Calculated properties

crystal, symmetry, system, functional, result, experiment
SnCdK2S4, "P2/m, no. 10", -, PET-OMAD, temperature derivative of pressure at constant volume and 300 K from a machine-learned interatomic potential 2.53 MPa/K, -
NaNb3O4, P-4m2, -, r²SCAN, mass density 6.89 g/cc; energy above the convex hull of competing phases 573 meV per atom; cohesive energy 5.74 eV per atom; density of states at the Fermi energy 0.42 per eV per atom, -
U2HgO7, "R3m, no. 160", -, r2SCAN+D4, net magnetic moment μ 0.00 μB/atom, -
CsNbWO6, P212121, -, r²SCAN, "clamped-ion dielectric permittivity ε(∞) 4.65; lowest optic-mode frequency ω_opt,min 19 cm-1; highest optical phonon frequency for q → 0 including the nonanalytic term 969 cm-1; width of the negative-permittivity region between 770 and 1250 cm⁻¹ 59 cm-1", -
K2Pb2Hg4S7, P-421m, element: K, "a learned potential, harmonic, on a structure that the potential relaxed and DFT didn't", "MLIP-predicted lowest ω_opt(Γ) (< 0 if imaginary) 10 cm-1; maximum phonon frequency at Γ from a machine-learned interatomic potential (no NAC) 309 cm-1; minimum phonon frequency over cell-doubling q-points with a machine-learned interatomic potential (negative values denote imaginary frequencies) 13 cm-1; MLIP minimum phonon frequency ω_min (negative if imaginary, otherwise 0) 0 cm-1; highest phonon wavenumber calculated with a machine-learning force field 309 cm-1; average vibrational frequency calculated with a machine-learned force field 133 cm-1", -
WCdRa2O6, "Fm-3m, no. 225", -, HSE06, calculated smallest direct gap 4.78 eV; mass density 9.31 g/cc; energy above the convex hull of competing phases -39 meV per atom, -
SnCl3, "C2, no. 5", window: 150 450, r²SCAN, wavenumber of the most intense Raman band in the 150–450 cm⁻¹ region 278 cm-1; differential Raman cross-section per unit volume of the most intense peak between 150 and 450 cm⁻¹ 1844.5 10⁻⁹ per cm and steradian; Raman efficiency summed over all non-longitudinal modes between 150 and 450 cm⁻¹ 4645.7 10⁻⁹ per cm and steradian; integrated intensity of the strongest Raman peak between 150 and 450 cm⁻¹ relative to the total above 50 cm⁻¹ (LO modes excluded) 23 %; highest zone-centre vibrational wavenumber excluding the longitudinal-optical (LO) shift 305 cm-1, -
MgScO4B, "P2_1/m, no. 11", -, r²SCAN, V/N 10.2 Å^3/atom, -
Li7Ba2Au, Amm2, -, GGA-PBEsol, net magnetic moment μ 0.00 μB/atom, -
BeOsRuO, "Pmc2_1, no. 26", -, r²SCAN, mass density 12.52 g/cc; energy above the convex hull of competing phases 102 meV per atom; cohesive energy 6.66 eV per atom; density of states at the Fermi energy 0.38 per eV per atom, -
selenium dioxide (SeO2), "P2_12_12_1, no. 19", -, r²SCAN, mass density 4.03 g/cc; energy above the convex hull of competing phases 21 meV per atom; cohesive energy 3.42 eV per atom, "SeO2 (downeyite, P42/mbc): density = 4.161 g/cm³ (X-ray)"
thorium monotelluride (ThTe), "Pm-3m, no. 221", -, GGA-PBEsol, ω_log (with SOC) 12.2 meV; λ_ep⟨(ħω)²⟩ including spin–orbit effects 18 meV², -
Zn2SiSe4, "I-4, no. 82", -, HSE06, calculated smallest direct gap 2.82 eV, -
Au3Rb4H, "Im-3m, no. 229", -, r2SCAN+rVV10, calculated Kane energy parameter of the lowest vertical band-to-band transition 0.85 eV; calculated energy of the absorption threshold above the fundamental gap 1.11 eV, -
Rb2CS3, "Fmm2, no. 42", -, r2SCAN+rVV10, calculated E_gap 1.69 eV, -
Sn3Se2Br2, "P2_1/m, no. 11", -, r2SCAN+rVV10, mass density 5.40 g/cc; cohesive energy 3.28 eV per atom, -